Calculated properties

* BaAlF5 in P212121, at 600 K: r²SCAN frequency ω at which the normalized cumulative κL of 100 nm grains reaches 50% 51 cm⁻¹, frequency ω at which the normalized cumulative κL of 100 nm grains reaches 90% 360 cm⁻¹
* CaGeO3 in I41/a, No. 88, at 600 K: r²SCAN frequency ω at which the normalized cumulative κL of 100 nm grains reaches 50% 69 cm⁻¹, frequency ω at which the normalized cumulative κL of 100 nm grains reaches 90% 182 cm⁻¹
* VRuSrO6 in P3, No. 143, at 600 K: r²SCAN frequency ω at which the normalized cumulative κL of 100 nm grains reaches 50% 68 cm⁻¹, frequency ω at which the normalized cumulative κL of 100 nm grains reaches 90% 195 cm⁻¹
* PdTa2Se2S4 in C2/m, No. 12, at 600 K: r2SCAN+rVV10 frequency ω at which the normalized cumulative κL of 100 nm grains reaches 50% 59 cm⁻¹, frequency ω at which the normalized cumulative κL of 100 nm grains reaches 90% 152 cm⁻¹
* Mg2CuO3 in C2/m, No. 12, at 600 K: r²SCAN frequency ω at which the normalized cumulative κL of 100 nm grains reaches 50% 139 cm⁻¹, frequency ω at which the normalized cumulative κL of 100 nm grains reaches 90% 414 cm⁻¹
* GaSe2 in P1, No. 1, at 600 K: r2SCAN+rVV10 frequency ω at which the normalized cumulative κL of 100 nm grains reaches 50% 46 cm⁻¹, frequency ω at which the normalized cumulative κL of 100 nm grains reaches 90% 97 cm⁻¹
* PdSiSeS2 in C2/m, No. 12, at 300 K: r2SCAN+rVV10 frequency ω at which the normalized cumulative κL of 100 nm grains reaches 50% 73 cm⁻¹, frequency ω at which the normalized cumulative κL of 100 nm grains reaches 90% 182 cm⁻¹
* Na2O2 in P-62m, No. 189, at 300 K: r²SCAN frequency ω at which the normalized cumulative κL of 100 nm grains reaches 50% 115 cm⁻¹, frequency ω at which the normalized cumulative κL of 100 nm grains reaches 90% 259 cm⁻¹
* MoN2 in P-6m2, at 600 K: r²SCAN frequency ω at which the normalized cumulative κL of 100 nm grains reaches 50% 210 cm⁻¹, frequency ω at which the normalized cumulative κL of 100 nm grains reaches 90% 313 cm⁻¹
* Zn2BO4H in P21, No. 4, at 300 K: r²SCAN frequency ω at which the normalized cumulative κL of 100 nm grains reaches 50% 52 cm⁻¹, frequency ω at which the normalized cumulative κL of 100 nm grains reaches 90% 110 cm⁻¹
* YGeF7 in P21, No. 4, at 300 K: r²SCAN frequency ω at which the normalized cumulative κL of 100 nm grains reaches 50% 78 cm⁻¹, frequency ω at which the normalized cumulative κL of 100 nm grains reaches 90% 335 cm⁻¹
* Rh2ZnO4 in Fd-3m, No. 227, at 300 K: r²SCAN frequency ω at which the normalized cumulative κL of 100 nm grains reaches 50% 117 cm⁻¹, frequency ω at which the normalized cumulative κL of 100 nm grains reaches 90% 255 cm⁻¹
* CoMgTeO6 in P-31c, No. 163, at 300 K: r2SCAN+U frequency ω at which the normalized cumulative κL of 100 nm grains reaches 50% 105 cm⁻¹, frequency ω at which the normalized cumulative κL of 100 nm grains reaches 90% 258 cm⁻¹
* Sn2TiCa2O8 in C2/m, No. 12, at 300 K: r²SCAN frequency ω at which the normalized cumulative κL of 100 nm grains reaches 50% 81 cm⁻¹, frequency ω at which the normalized cumulative κL of 100 nm grains reaches 90% 223 cm⁻¹
* CaSr5Se6 in C2/m, No. 12, at 300 K: r2SCAN+rVV10 frequency ω at which the normalized cumulative κL of 100 nm grains reaches 50% 76 cm⁻¹, frequency ω at which the normalized cumulative κL of 100 nm grains reaches 90% 123 cm⁻¹
* RhMgCuO4 in Imma, No. 74, at 300 K: r²SCAN frequency ω at which the normalized cumulative κL of 100 nm grains reaches 50% 96 cm⁻¹, frequency ω at which the normalized cumulative κL of 100 nm grains reaches 90% 240 cm⁻¹
* NbIrBa2O6 in Fm-3m, No. 225, at 600 K: r²SCAN frequency ω at which the normalized cumulative κL of 100 nm grains reaches 50% 88 cm⁻¹, frequency ω at which the normalized cumulative κL of 100 nm grains reaches 90% 323 cm⁻¹
* MnFeTiP3O12 in R3c, No. 161, at 600 K: r2SCAN+U frequency ω at which the normalized cumulative κL of 100 nm grains reaches 50% 72 cm⁻¹, frequency ω at which the normalized cumulative κL of 100 nm grains reaches 90% 364 cm⁻¹
* Fe2VAl in Fm-3m, at 300 K: r²SCAN frequency ω at which the normalized cumulative κL of 100 nm grains reaches 50% 217 cm⁻¹, frequency ω at which the normalized cumulative κL of 100 nm grains reaches 90% 309 cm⁻¹
* Cu2HgGeSe3S in Cm, at 300 K: r²SCAN frequency ω at which the normalized cumulative κL of 100 nm grains reaches 50% 31 cm⁻¹, frequency ω at which the normalized cumulative κL of 100 nm grains reaches 90% 97 cm⁻¹
* Au2BaGeS4 in C2221, No. 20, at 600 K: r²SCAN frequency ω at which the normalized cumulative κL of 100 nm grains reaches 50% 32 cm⁻¹, frequency ω at which the normalized cumulative κL of 100 nm grains reaches 90% 74 cm⁻¹
* skutterudite Ir2Sn3Se3, at 300 K: r²SCAN frequency ω at which the normalized cumulative κL of 100 nm grains reaches 50% 50 cm⁻¹, frequency ω at which the normalized cumulative κL of 100 nm grains reaches 90% 100 cm⁻¹
* SrBaTe2 in R-3m, No. 166, at 600 K: r2SCAN+rVV10 frequency ω at which the normalized cumulative κL of 100 nm grains reaches 50% 55 cm⁻¹, frequency ω at which the normalized cumulative κL of 100 nm grains reaches 90% 90 cm⁻¹
* InGeS3 in P-31m, No. 162, at 300 K: r2SCAN+rVV10 frequency ω at which the normalized cumulative κL of 100 nm grains reaches 50% 53 cm⁻¹, frequency ω at which the normalized cumulative κL of 100 nm grains reaches 90% 110 cm⁻¹